Calculated properties

Compound  Symmetry  System  Theory  Result
In2ScYN4  Pm, #6  +1.5% biaxial strain in the (001) plane  PET-OMAD-S (machine-learned potential)  energy relative to the unstrained cell 6.464 meV/atom; mean in-plane stress, positive in tension 5.350 GPa
ordered CuIn0.5Ga0.5O2  P-6m2, #187  +1.5% uniaxial strain along [0001], other dimensions held  r²SCAN+D4  energy relative to the unstrained cell 3.643 meV/atom; uniaxial stress, positive in tension 6.313 GPa
γ-P3N5  Imm2  -2.4% biaxial strain in the (001) plane  LDA  energy relative to the unstrained cell 20.55 meV/atom; mean in-plane stress, positive in tension -15.38 GPa
ordered PtS1.4Se0.6  P3m1, #156  +0.8% uniaxial strain along [1-100]  rev-vdW-DF2  energy relative to the unstrained cell 0.524 meV/atom; uniaxial stress, positive in tension 1.122 GPa
Sn2Mn3V3  P-6m2, #187  -0.8% biaxial strain in the (0001) plane  PET-OMat-S (machine-learned potential)  energy relative to the unstrained cell 1.256 meV/atom; mean in-plane stress, positive in tension -1.750 GPa
GaAl4Sb5  Imm2  -0.75% biaxial strain in the (010) plane  PBEsol  energy relative to the unstrained cell 1.149 meV/atom; mean in-plane stress, positive in tension -0.823 GPa
platinum(IV) sulfide  -  two-dimensional crystal, +4.8% biaxial strain in its plane  PET-MAD-S 1.6+D3(BJ) (machine-learned potential)  energy relative to the unstrained cell 55.24 meV/atom; mean in-plane stress, positive in tension 4.914 N/m
WMoCuAl5  P4/mmm  +1.6% biaxial strain in the (001) plane, other dimensions held  LDA  energy relative to the unstrained cell 9.408 meV/atom; mean in-plane stress, positive in tension 6.339 GPa